Calculated properties

1. Hf2FeN (P63/mmc), on the lattice of Hf2GaN: HSE computed energy gap 0.0 eV
2. Ba2UMnO6 (Fm-3m): HSE computed energy gap 1.8 eV
3. Ga2La3Ni4 (No. 12): HSE computed energy gap 0.0 eV
4. ethanedinitrile (No. 61), +2% biaxial strain in the (001) plane: evGW@r2SCAN computed energy gap 10.1 eV
5. AgCuZnSnTe4 (Aem2): EV93 computed energy gap 0.0 eV
6. Ag2GaInLa4 (No. 166): GGA-PBEsol computed energy gap 0.0 eV
7. Co4GeSi (No. 123), on the lattice of Pt4GeSi: PBEsol+SOC computed energy gap 0.0 eV
8. IrPt5 (No. 12), at 16 GPa: HSE12 computed energy gap 0.0 eV
9. B4MgSn (No. 191): WC computed energy gap 0.0 eV
10. HfNb2P (Cmcm), at 15 GPa: r²SCAN computed energy gap 0.0 eV
11. rhombohedral lanthanum iron oxide, +2% uniaxial strain along [11-20], other dimensions held: DFT-LDA (remark: doubtful: the cells may differ in a second way, such as a distortion that only some of them made, so their differences needn't come from the stated change) computed energy gap 0.0 eV
12. Cr2Hf3Si4Ti (No. 38), +1% uniaxial strain along [100]: HSE computed energy gap 0.0 eV